crystal; system; theory; remark; effective correlation energy U (negative for negative-U behavior), charge state +1 [eV]
V_O near the interfaces of SiO2 on polar-terminated Al0.25Ga0.75N; interface 1, a-SiO2 on the metal face of Al0.25Ga0.75N(0001), 5.6 Å into the SiO2, site coordinated by 2 Si; hybrid DFT (HSE06); "one site in one model; not converged with the cell's size; this method missed its lab check"; 0.05